Computed values

Task: estimate the LAK result for V6IrAl (space group Pm-3).
Answer: electronic DOS in a window of about ±0.4 eV centered on the Fermi energy 0.828 states/eV per atom

Task: estimate the HISS result for intermetallic Pt<sub>5</sub>AgZn<sub>6</sub> (space group Cmmm).
Answer: electronic DOS in a window of about ±0.4 eV centered on the Fermi energy 0.171 states/eV per atom

Q: What does hybrid DFT (HSE06) give for a neutral Ba vacancy in BaYIn2 (space group P4/mmm) (32-atom cell, from the pure elements) (remark: doubtful: it includes the strain energy of another functional's geometry)?
A: The energy of formation is 1.82 eV.

Task: estimate the DFT (PBEsol) result for intermetallic Ru<sub>2</sub>IrCuAl<sub>4</sub> (space group P4/mmm).
Answer: electronic DOS in a window of about ±0.4 eV centered on the Fermi energy 0.329 states/eV per atom

Task: estimate the DFT (r2SCAN) result for a C<sub>i</sub><sup>0</sup> center in intermetallic NbPt<sub>6</sub>In (space group P4/mmm) (vs. pure elements, 32 atoms/cell).
Answer: energy of formation 4.20 eV

Q: What does DFT (PBEsol) give for thorium lead iodide (ThPbI<sub>6</sub>) (space group P-31c)?
A: The formation enthalpy is -1.18 eV per atom.

Task: estimate the DFT (r2SCAN) result for a Pt<sub>Cu</sub><sup>0</sup> center in intermetallic BaPtCu (space group P-6m2) (vs. pure elements, 24 atoms/cell).
Answer: energy of formation -0.81 eV

Task: estimate the sX-LDA result for a Sn<sub>V</sub> center in palmierite-type Sr<sub>3</sub>V<sub>2</sub>O<sub>8</sub> (dopant: Sn, 12.5%).
Answer: total spin magnetic moment of the cell 1 Bohr magnetons

Q: What does AM05 give for gallium aluminum antimonide (Ga<sub>5</sub>Al<sub>3</sub>Sb<sub>8</sub>) (space group Amm2)?
A: The calculated largest gap near E<sub>F</sub> is 0.456 eV and the calculated energy separation between the highest filled and lowest empty states is 0.456 eV.

Q: What does HISS give for a neutral H interstitial in La2Sc2In2O (space group I4/mmm) (35-atom cell)?
A: The electronic DOS in a window of about ±0.4 eV centered on the Fermi energy is 0.258 states/eV per atom.

Q: What does DFT (r2SCAN) give for Cd substituting for Ga in HfZn3Ga3 (space group R-3m) (1 in 12)?
A: The ΔE<sub>sub</sub> is 0.81 eV.

Task: estimate the DFT (r2SCAN) result for the (11-20) face of palladium nickel fluoride (PdNiF<sub>2</sub>) (space group R-3m) (7.1 Å thin film).
Answer: magnetic moment per atom 0.28 μB/atom